Calculated properties

r2SCAN+rVV10 run on amorphous phase of GeSe₂, one H2 molecule, at one cell's bottleneck, centred 2.21 Å from the nearest atom of the undisturbed glass, closest contact H to Se 2.72 Å, at the transition state (remark: a learned potential made the glass) finished: Bader charge of the molecule = -0.02 e, bond length in the molecule = 0.746 Å, largest displacement of an atom of the glass = 0.77 Å, strain energy of the glass = 0.17 eV
r2SCAN+rVV10 run on amorphous phase of CaMgSi₂O₆, one H2 molecule, at one cell's bottleneck, in a ring of 1 Ca, 2 Mg, 2 Si and 5 O atoms, centred 1.73 Å from the nearest atom of the undisturbed glass, closest contact H to O 1.81 Å, at the transition state (remark: a learned potential made the glass) finished: Bader charge of the molecule = -0.04 e, bond length in the molecule = 0.743 Å, largest displacement of an atom of the glass = 0.43 Å, strain energy of the glass = 0.47 eV
r2SCAN+rVV10 run on amorphous phase of GeO₂, one NH3 molecule, at one cell's bottleneck, in a ring of 9 Ge and 9 O atoms, centred 2.01 Å from the nearest atom of the undisturbed glass, closest contact H to O 2.07 Å, at the transition state (remark: a learned potential made the glass; a lower path may be missing) finished: Bader charge of the molecule = 0.10 e, longest bond length in the molecule = 1.020 Å, largest displacement of an atom of the glass = 0.68 Å, strain energy of the glass = 1.09 eV